amorphous InGaZnO4 with a low mass density of 5.24 g cm⁻³, Ga atom (neighbours O at 1.85, 1.87 and 1.89 Å; nearest metal Zn at 2.84 Å; 1.78 Å from the defect) with the most spin in its sphere at an O vacancy (charge +1; the missing O was bonded to 2 Ga and 1 Zn; nearest metals Zn at 1.8 Å, Ga at 1.8 Å, Ga at 2.8 Å, Ga at 3.7 Å and In at 3.9 Å) by r2SCAN (remark: a learned potential made the glass; this form is never the stable one in HSE06) -> spin-up minus spin-down s-electron count in the atomic PAW sphere 0.110 electrons, p-orbital spin population in the atom's PAW sphere 0.115 electrons, l = 2 spin population in the atom's PAW augmentation sphere 0.003 electrons
amorphous Ga-Zn oxide (Ga:Zn = 1:5), Zn atom (neighbours O at 1.88, 1.95, 1.97 and 2.08 Å; nearest metal Zn at 2.70 Å; 4.21 Å from the defect) at interstitial H (charge 0; as H on metal; nearest metals Zn at 1.8 Å, Zn at 1.8 Å, Zn at 2.6 Å, Zn at 2.7 Å and Zn at 3.1 Å) by LAK on r2SCAN geometries (remark: a learned potential made the glass; the structure isn't a minimum in HSE06; this form is never the stable one in HSE06) -> spin-up minus spin-down s-electron count in the atomic PAW sphere -0.002 electrons, p-orbital spin population in the atom's PAW sphere 0.000 electrons, l = 2 spin population in the atom's PAW augmentation sphere 0.009 electrons
amorphous In-Ga oxide (In:Ga = 1:2), Ga atom (neighbours O at 1.84, 1.93, 1.93 and 1.95 Å; nearest metal Ga at 3.03 Å; 1.9 Å from the defect) at an O vacancy (charge +1; the missing O was bonded to 1 In and 2 Ga; nearest metals In at 1.9 Å, Ga at 1.9 Å, Ga at 2.3 Å, Ga at 3.1 Å and Ga at 3.7 Å) by r2SCAN (remark: a learned potential made the glass; this form is never the stable one in HSE06) -> spin-up minus spin-down s-electron count in the atomic PAW sphere 0.045 electrons, p-orbital spin population in the atom's PAW sphere 0.048 electrons, l = 2 spin population in the atom's PAW augmentation sphere 0.011 electrons
amorphous In-Ga-Zn oxide (In:Ga:Zn = 5:1:6), H atom (neighbours Zn at 1.63 Å (which has 3 O), Zn at 1.76 Å (4 O); nearest O at 2.37 and 2.42 Å) at interstitial H (charge 0; as H on metal; nearest metals Zn at 1.6 Å, Zn at 1.8 Å, Zn at 2.4 Å, Zn at 3.2 Å and Zn at 3.3 Å) by r2SCAN (remark: a learned potential made the glass; the structure isn't a minimum in HSE06; this form is never the stable one in HSE06) -> spin-up minus spin-down s-electron count in the atomic PAW sphere 0.079 electrons
amorphous In-Ga-Zn oxide (In:Ga:Zn = 3:1:2), In atom (neighbours O at 2.13, 2.13, 2.17, 2.21 and 2.23 Å; H at 1.87 Å; nearest metal Ga at 3.12 Å; 1.87 Å from the defect) at interstitial H (charge 0; as H on metal; nearest metals Zn at 1.7 Å, In at 1.9 Å, In at 2.8 Å, Zn at 2.9 Å and Zn at 3.0 Å) by r2SCAN (remark: a learned potential made the glass; the structure isn't a minimum in HSE06; this form is never the stable one in HSE06) -> spin-up minus spin-down s-electron count in the atomic PAW sphere -0.001 electrons, p-orbital spin population in the atom's PAW sphere 0.009 electrons, l = 2 spin population in the atom's PAW augmentation sphere 0.017 electrons
amorphous In-Ga-Zn oxide (In:Ga:Zn = 1:2:1), Ga atom (neighbours O at 1.79, 1.81 and 1.86 Å; nearest metal Ga at 2.78 Å; 1.91 Å from the defect) at an O vacancy (charge +1; the missing O was bonded to 2 Ga and 1 Zn; nearest metals Ga at 1.9 Å, Zn at 1.9 Å, Ga at 1.9 Å, Ga at 3.1 Å and Ga at 3.3 Å) by r2SCAN (remark: a learned potential made the glass; the structure isn't a minimum in HSE06; this form is never the stable one in HSE06) -> spin-up minus spin-down s-electron count in the atomic PAW sphere 0.027 electrons, p-orbital spin population in the atom's PAW sphere 0.047 electrons, l = 2 spin population in the atom's PAW augmentation sphere 0.008 electrons
In-Ga-O in the amorphous phase (In:Ga at. ratio 2:1), Ga atom (neighbours O at 1.82, 1.84, 1.85 and 1.88 Å; nearest metal In at 3.05 Å; 4.75 Å from the defect) at an O vacancy (charge +1; the missing O was bonded to 2 In and 2 Ga; nearest metals Ga at 1.8 Å, In at 2.5 Å, Ga at 2.6 Å, In at 2.8 Å and Ga at 3.4 Å) by HSE06 on r2SCAN geometries (remark: a learned potential made the glass; it may ionize in a larger cell; this form is never the stable one in HSE06) -> spin-up minus spin-down s-electron count in the atomic PAW sphere 0.005 electrons, p-orbital spin population in the atom's PAW sphere 0.004 electrons, l = 2 spin population in the atom's PAW augmentation sphere 0.001 electrons
amorphous phase of In-Ga-Zn-O with 1:3:6 cation stoichiometry, In atom (neighbours O at 2.06, 2.08, 2.14, 2.23, 2.30 and 2.32 Å; nearest metal Zn at 3.01 Å; 4.32 Å from the defect) at an O vacancy holding two H (charge +1; as two H on metals; the missing O was bonded to 4 Zn; nearest metals Zn at 1.8 Å, Zn at 2.1 Å, Zn at 2.5 Å, Zn at 2.8 Å and Ga at 3.4 Å) by LAK on r2SCAN geometries (remark: a learned potential made the glass; the structure isn't a minimum in HSE06; this form is never the stable one in HSE06) -> spin-up minus spin-down s-electron count in the atomic PAW sphere -0.003 electrons, p-orbital spin population in the atom's PAW sphere -0.001 electrons, l = 2 spin population in the atom's PAW augmentation sphere 0.003 electrons
amorphous In-Ga-Zn oxide (In:Ga:Zn = 1:1:4), In atom (neighbours O at 2.10, 2.11, 2.12, 2.12 and 2.18 Å; nearest metal Zn at 2.98 Å; 4.72 Å from the defect) at an O vacancy (charge +1; the missing O was bonded to 4 Zn; nearest metals Zn at 1.8 Å, Zn at 1.9 Å, Zn at 2.0 Å, Zn at 3.0 Å and Zn at 3.3 Å) by HSE06 on r2SCAN geometries (remark: a learned potential made the glass; it may ionize in a larger cell; this form is never the stable one in HSE06) -> spin-up minus spin-down s-electron count in the atomic PAW sphere 0.006 electrons, p-orbital spin population in the atom's PAW sphere 0.000 electrons, l = 2 spin population in the atom's PAW augmentation sphere 0.001 electrons
amorphous phase of In-Ga-Zn-O with 1:1:2 cation stoichiometry, O atom (neighbours Zn at 2.01 Å (which has 4 O), In at 2.08 Å (4 O), In at 2.19 Å (6 O), In at 2.20 Å (6 O); 4.0 Å from the defect) at an O vacancy holding one H (charge 0; as H on metal; the missing O was bonded to 1 In and 2 Zn; nearest metals Zn at 1.8 Å, Zn at 2.2 Å, Zn at 2.8 Å, In at 3.0 Å and Zn at 3.3 Å) by LAK on r2SCAN geometries (remark: a learned potential made the glass; it may ionize in a larger cell; this form is never the stable one in HSE06) -> spin-up minus spin-down s-electron count in the atomic PAW sphere 0.009 electrons, p-orbital spin population in the atom's PAW sphere 0.056 electrons
amorphous phase of In-Ga-Zn-O with 4:2:3 cation stoichiometry, In atom (neighbours O at 2.06, 2.10, 2.11, 2.17 and 2.22 Å; nearest metal In at 3.24 Å; 4.01 Å from the defect) at an O vacancy (charge +1; the missing O was bonded to 2 In and 1 Ga; nearest metals Ga at 1.7 Å, In at 2.0 Å, In at 2.1 Å, In at 3.1 Å and Ga at 3.2 Å) by r2SCAN (remark: a learned potential made the glass; this form is never the stable one in HSE06) -> spin-up minus spin-down s-electron count in the atomic PAW sphere 0.006 electrons, p-orbital spin population in the atom's PAW sphere 0.004 electrons, l = 2 spin population in the atom's PAW augmentation sphere 0.001 electrons
In-Zn-O in the amorphous phase (In:Zn at. ratio 1:1), Zn atom (neighbours O at 1.84, 1.89 and 2.01 Å; nearest metal Zn at 2.82 Å; 2.4 Å from the defect) at an O vacancy (charge +1; the missing O was bonded to 1 In and 3 Zn; nearest metals In at 1.7 Å, Zn at 2.2 Å, Zn at 2.4 Å, Zn at 2.9 Å and Zn at 3.3 Å) by HSE06 on r2SCAN geometries (remark: a learned potential made the glass; it may ionize in a larger cell; this form is never the stable one in HSE06) -> spin-up minus spin-down s-electron count in the atomic PAW sphere 0.003 electrons, p-orbital spin population in the atom's PAW sphere 0.015 electrons, l = 2 spin population in the atom's PAW augmentation sphere 0.014 electrons
amorphous Ga2O3, O atom (neighbours Ga at 1.80 Å (which has 4 O), Ga at 1.81 Å (5 O), Ga at 1.89 Å (4 O); 2.72 Å from the defect) at an O vacancy (charge +1; the missing O was bonded to 3 Ga; nearest metals Ga at 1.7 Å, Ga at 1.9 Å, Ga at 2.4 Å, Ga at 3.3 Å and Ga at 3.6 Å) by r2SCAN (remark: a learned potential made the glass; this form is never the stable one in HSE06) -> spin-up minus spin-down s-electron count in the atomic PAW sphere 0.007 electrons, p-orbital spin population in the atom's PAW sphere 0.036 electrons
amorphous In-Zn oxide (In:Zn = 2:1), O atom (neighbours Zn at 1.93 Å (which has 4 O), Zn at 2.00 Å (4 O), Zn at 2.02 Å (4 O), In at 2.33 Å (6 O); 3.11 Å from the defect) at an O vacancy (charge +1; the missing O was bonded to 2 In and 2 Zn; nearest metals In at 1.8 Å, Zn at 2.3 Å, Zn at 2.6 Å, In at 2.6 Å and Zn at 3.3 Å) by HSE06 on r2SCAN geometries (remark: a learned potential made the glass; it may ionize in a larger cell; this form is never the stable one in HSE06) -> spin-up minus spin-down s-electron count in the atomic PAW sphere 0.007 electrons, p-orbital spin population in the atom's PAW sphere 0.085 electrons
Ga-Zn-O in the amorphous phase (Ga:Zn at. ratio 5:1), Ga atom (neighbours O at 1.83, 1.93 and 2.05 Å; nearest metal Ga at 3.18 Å; 1.82 Å from the defect) with the most spin in its sphere at an O vacancy (charge +1; the missing O was bonded to 3 Ga; nearest metals Ga at 1.8 Å, Ga at 2.1 Å, Ga at 2.6 Å, Ga at 3.1 Å and Ga at 3.1 Å) by LAK on r2SCAN geometries (remark: a learned potential made the glass; this form is never the stable one in HSE06) -> spin-up minus spin-down s-electron count in the atomic PAW sphere 0.218 electrons, p-orbital spin population in the atom's PAW sphere 0.114 electrons, l = 2 spin population in the atom's PAW augmentation sphere 0.000 electrons
Ga-Zn-O in the amorphous phase (Ga:Zn at. ratio 2:1), Ga atom (neighbours O at 1.86, 1.86, 1.89 and 1.99 Å; nearest metal Ga at 3.05 Å; 3.23 Å from the defect) at an O vacancy (charge +1; the missing O was bonded to 3 Ga; nearest metals Ga at 1.6 Å, Ga at 1.9 Å, Ga at 2.1 Å, Zn at 3.2 Å and Ga at 3.2 Å) by r2SCAN (remark: a learned potential made the glass; this form is never the stable one in HSE06) -> spin-up minus spin-down s-electron count in the atomic PAW sphere 0.003 electrons, p-orbital spin population in the atom's PAW sphere 0.003 electrons, l = 2 spin population in the atom's PAW augmentation sphere 0.001 electrons